Computed values

| formula | space group | system | functional | remark | result |
|---|---|---|---|---|---|
| LiSc2RuO6 | P21/c | neutral O vacancy (site 2 of 3), 40-atom cell | M06-SX | not the ground state | calculated widest DOS gap near the Fermi level EF 1.609 eV; calculated HOMO-LUMO energy gap ΔEHL 1.609 eV; net spin magnetisation per cell 10 μB; largest atomic spin magnetic moment 2.248 μB |
| intermetallic PtPd4Bi | - | film with its surfaces parallel to the (010) planes, thickness: approx. 8 Å, indexing: ordered cell, substitution: Ni for outermost Pd | HSE12 | doubtful | WF 4.05 eV |
| LiLa2FeO6 (lithium lanthanum iron oxide) | R-3 | iridium substitutional on iron, sublattice concentration 1/4 | DFT-PBEsol | not the ground state | energy of substitution 1.96 eV |
| Ba2MgAu6Si (barium magnesium gold silicide) | R-3m | palladium substitutional on gold, sublattice concentration 1/18 | PET-OMat-S (machine-learned potential) | - | energy of substitution -0.18 eV |
| (100) intermetallic Ta2Co surface | I4/mcm | 9.1 Å thick film | DFT-r2SCAN | - | density of states N(E) averaged over approximately EF ± 0.2 eV 1.005 states/eV per atom |
| Cd3HgS3Se | Cm | - | DFT (LDA) | - | CBM effective mass 0.05 m_e |
| Ca2AlSi (calcium aluminum silicide) | - | film with its surfaces parallel to the (010) planes, thickness: approx. 11 Å, indexing: ordered cell, substitution: Zr for outermost Ca | DFT-HSE06 | - | WF 4.10 eV |
| ScAlN2 | P4mm | neutral Al vacancy (site 2 of 3), 48-atom cell | DFT-PBEsol | - | calculated widest DOS gap near the Fermi level EF 0.312 eV; calculated HOMO-LUMO energy gap ΔEHL 0.000 eV |
| wolframite InNbO4 | - | sodium substitutional on indium, sublattice concentration 1/4 | DFT-r2SCAN | doubtful | net spin magnetisation per cell 2 μB |
| (110) Hf2CN surface | P4/nmm | 4.6 Å thick film | DFT-r2SCAN | - | E_surf 1.89 J/m² |
| (010) AgBi2O3F surface | P21/m | 5.3 Å thick film | HSEsol+SOC | - | calculated direct gap Eg,dir 2.989 eV |
| Ba3Sc2NbO9 (barium scandium niobium oxide) | P-3m1 | - | DFT-PBEsol | - | unit-cell parameter a 5.812 angstrom; unit-cell edge length c 7.144 angstrom |